Within HSE12, a (110) film of Y2NiZn (about 10 Å thick, with Lu for the outermost Y) is found to have a density of states within about 0.2 eV of the Fermi energy of 0.498 states/eV per atom.
Within HISS, Pb substituting for Ag (13-fold site) in Ag2Sn [P-62m] (1 in 18) (remark: doubtful: it relaxed to a cell whose proportions differ from the given one's by over 8%) is found to have a density of states within about 0.4 eV of the Fermi energy of 0.259 states/eV per atom.
YFe2O4 [C2/m] was studied in r²SCAN+rVV10, where its calculated maximum bandgap in the neighbourhood of the Fermi energy equals 0.915 eV and its calculated gap between the highest occupied and lowest unoccupied levels equals 0.408 eV.
Within MACE-MPA-0 (machine-learned potential), Gd2O2Te(101) [I4/mmm, tetragonal] (3.7 Å film) is found to have a surface energy of 0.84 J/m².